{"formula": "NiPdGe", "sg": "Pnma", "xc": "r²SCAN", "relative mass increase Δm/m0 for the first S uptake step [%]": 13.5}